[RPBE ΔSCF on r2SCAN+rVV10 geometries] adsorbate-free Rh (111) facet, surface Rh atom (bonded to 9 Rh, and to O of the adsorbate; 0.1 Å above the adsorbate-free surface's top heavy atom; one of 2 alike) beside intact adsorbed HCHO, adsorbed at a surface density of 1.01 × 10¹⁴ per cm²: core-level Rh 3d5/2 binding energy (from the Fermi level, calibrated to one measured line) = 306.99 eV, core-level Rh 3d5/2 binding-energy shift (relative to the substrate's own line) = -0.23 eV